Computed values

Within r2SCAN, ordered Sr0.25Ca0.75O [Pm-3m, No. 221] is found to have a magnetic moment of 0.00 Bohr magnetons per atom.
Within r2SCAN+U, O4 Rb2 U1 [I4/mmm, No. 139] is found to have a magnetic moment of 0.00 Bohr magnetons per atom.
Ag14 Ca2 Pd3 [R-3m, No. 166] was studied in r2SCAN, where its magnetic moment equals 0.00 Bohr magnetons per atom.
Within r2SCAN, Mo1 P2 [Pm, No. 6] is found to have a magnetic moment of 0.00 Bohr magnetons per atom.
Mo1 S8 Ta3 [Pma2, No. 28] was studied in r2SCAN+rVV10 (remark: the magnetic order is undecided), where its magnetic moment equals 0.02 Bohr magnetons per atom.
La31 O32 Pb1 S16 Se8 [Pmm2, No. 25] was studied in r2SCAN, where its magnetic moment equals 0.00 Bohr magnetons per atom.
Within r2SCAN, Ba3 Pt1 S6 Zr1 [C2/c, No. 15] is found to have a magnetic moment of 0.00 Bohr magnetons per atom.
Within r2SCANh, Co4 Cr1 Mn3 S8 [P-4, No. 81] is found to have a magnetic moment of 0.44 Bohr magnetons per atom.